Computed values

Q: What does r²SCAN give for La2Au3Ge [Pmm2]?
A: The resistivity times mean free path along worst axis is 37.1 ×10⁻¹⁶ Ω m².

Q: What does r²SCAN give for Sc5As2P2 [Cmce, orthorhombic]?
A: The volume is 18.9 Å³ per atom.

Task: estimate the r²SCAN result for Ba2PtSn6 [P-3m1].
Answer: interband ε2 (0.5 eV) 50, interband ε2 (0.75 eV) 43, interband ε2 (1 eV) 39, interband ε2 (1.25 eV) 30, interband ε2 (1.5 eV) 27 and interband ε2 (2 eV) 20

Q: What does r²SCAN give for Ag2Au3Sn2 [P-1, triclinic]?
A: The absorption of a small sphere in water (400 to 700 nm) is 15 μm²/μm³ and the absorption of a small sphere in water (700 to 1350 nm) is 4.0 μm²/μm³.

Q: What does r²SCAN give for YPTe [Pnma, orthorhombic]?
A: The electron mass (along a) is 0.24 m_e, the electron mass (along b) is 0.63 m_e and the electron mass (along c) is 3.1 m_e.

Task: estimate the r²SCAN result for CsUNbO6 [P2_1/c, monoclinic].
Answer: elastic constant (C11) 29.6 GPa, elastic constant (C12) 25.7 GPa, elastic constant (C13) 19.8 GPa, elastic constant (C22) 92.8 GPa, elastic constant (C23) 37.6 GPa and elastic constant (C33) 91.9 GPa

Q: What does r²SCAN give for V2CrMn [P4/mmm, tetragonal]?
A: The permittivity at 633 nm (ε1) is 12 and the permittivity at 633 nm (ε2) is 22.

Task: estimate the r²SCAN result for Sr3SiP4 [Pnma, orthorhombic].
Answer: mean electron effective mass 1.30 electron masses